First-principles data

Task: estimate the PET-MAD-S 1.6 (machine-learned potential) result for LiAg₂Ga intermetallic in Fm3̄m (remark: without LO-TO splitting).
Answer: highest zone-center phonon 340 cm-1

Q: What does PBE give for ZnSiN₂ in P3m1 (+1.2% equibiaxial strain in (0001)) (remark: without LO-TO splitting)?
A: The highest zone-center phonon is 972 cm-1.